Calculated properties

Crystal, Space group, Case, Functional, Calculated ε(lowest unoccupied) − ε(highest occupied) [eV]
hexagonal mercury(II) oxide, -, "Hg_i^×, 24 atoms per supercell", HSE06@PBE, 0.587
ordered Si0.5Ge0.4Sn0.1, Imm2, -, DFT (PBE), 0.067
Sr2TlAsI2, P-6m2, "v_As^×, biaxial ε_∥ = +0.75%, (0001) plane in the ordered lattice's basis, cell size 24 atoms", DFT (PBEsol), 0.000
altaite (lead telluride), -, "Te_Pb^×, 32 atoms per supercell", DFT (PBE), 0.000
BiSb3Se3Te3, Cm, "Br substituting for Se (next to 6 Sb), 1 in 9", SCAN, 0.000
Pb3ZrTi2O9, Pm, "v_Pb^× (6-fold site), 30 atoms per supercell", HSEsol, 1.698
TlGa3Ge4Te4, P1, "Sn_Ga (site 2 of 3), site fraction 1/6", optB88-vdW, 0.000
selenium (Se), P3121, "I_Se, site fraction 1/27", DFT (PBE), 0.000
ordered Sn0.25Si0.25Ge0.5, Pm, "Ga_Si (site 1 of 3), site fraction 1/6", revTPSS, 0.000
In3Ga3PAs5, R3, "Si_In (site 3 of 3), site fraction 1/12", DFT (PBE), 0.000
Zn4SO3, P-43m, "N_O, site fraction 1/12", DFT (PBE), 0.000
TiSnS4, P3m1, "Sb_Sn, site fraction 1/4", PBE0, 0.000